Task: estimate the r²SCAN result for tetragonal LaNiP2 in #119.
Answer: second-order elastic constant C11 192 GPa, second-order elastic constant C12 87.6 GPa, second-order elastic constant C13 68.3 GPa, second-order elastic constant C33 185 GPa, second-order elastic constant C44 79.4 GPa and second-order elastic constant C66 87.1 GPa